We ran r2SCAN meta-GGA on ScAgZnAl in F-43m, no. 216 and found that its shortest Ag–Al distance is 2.80 angstrom and its shortest Sc–Zn distance is 2.80 angstrom.

We ran r2SCAN meta-GGA on La2Co2Si in C2/c, no. 15 and found that its modulus of the cobalt nuclear quadrupole coupling e²Qq/h is 69.8 MHz, its highest Co NQR frequency is 14.9 MHz, its EFG V_zz (Si) is -2.54 ×10²¹ V/m² and its η_Q(Si) is 0.56.

We ran r2SCAN meta-GGA on Ta5Nb4Au in P4/mmm, no. 123 and found that its K_0 is 193 GPa.

When Na3LiMn2O6 in C2/m is calculated with HSE06 hybrid DFT, the magnitude of the largest Mn magnetic moment within atomic spheres is 2.69 μB.

When Ga4BiAs3 in Amm2, no. 38 is calculated with r2SCAN+rVV10, the absorption cross section per unit volume of a small sphere in water from 400 to 700 nm is 7.1 μm²/μm³ and the absorption cross section per unit volume of a small sphere in water from 700 to 1350 nm is 1.3 μm²/μm³.

When Ba4PdAs in P2/m, no. 10 is calculated with r2SCAN+rVV10, the modulus of rigidity (G) is 5.7 GPa, the Young's modulus (Y) is 15.0 GPa, the Poisson's ratio σ is 0.32, the volumetric mass density is 4.13 g/cm3, the K is 13.7 GPa and the elastic anisotropy (universal index) is 1.5.

When Ca5Rh2Sn in I4/mcm is calculated with r2SCAN meta-GGA, the modulus of rigidity (G) is 21.4 GPa, the Young's modulus (Y) is 54.6 GPa, the Poisson's ratio σ is 0.28, the volumetric mass density is 4.01 g/cm3, the K is 40.4 GPa and the elastic anisotropy (universal index) is 0.62.

When KNbO(SeO3)2 in Cmc21 is calculated with r2SCAN+rVV10, the shortest Se–O distance is 1.64 angstrom, the shortest Nb–O distance is 1.82 angstrom and the shortest K–O distance is 2.63 angstrom.

When Rb2AgNp3S8 in P1, no. 1 is calculated with HSE06 hybrid DFT, the calculated energy gap is 0.82 eV.

When Ca3Mn2O8 in R-3m, no. 166 is calculated with r2SCAN+U, the volumetric mass density is 3.69 g/cm3.

When IrCuGa2 in Cmme is calculated with r2SCAN meta-GGA, the imaginary part of the dielectric constant due to interband transitions at 3 eV is 22 and the imaginary part of the dielectric constant due to interband transitions at 5 eV is 12.

When CsBiNb2O7 in Pmc21, no. 26 is calculated with r2SCAN meta-GGA, the c-axis hole mass m_h,c is 4.8 mₑ and the hole effective mass along the b axis is 4.9 mₑ.

We ran r2SCAN meta-GGA on Co7Ga in Fm-3m, no. 225 and found that its Fermi-level density of states is 0.78 per eV per atom.

When La4Rh3Au in Pmm2 is calculated with r2SCAN meta-GGA, the calculated E_g (with SOC) is 0.00 eV.

When Bi6TaO12 in R-3, no. 148 is calculated with r2SCAN meta-GGA, the Fermi-level density of states is 0.49 per eV per atom.

When TiRhPdIn in I-4m2, no. 119 is calculated with r2SCAN meta-GGA, the Ti-3d N(E_F) per eV per Ti atom is 0.46, the Rh-4d N(E_F) per eV per Rh atom is 0.18, the Pd-4d N(E_F) per eV per Pd atom is 0.13, the In-5s N(E_F) per eV per In atom is 0.004 and the In-5p N(E_F) per eV per In atom is 0.16.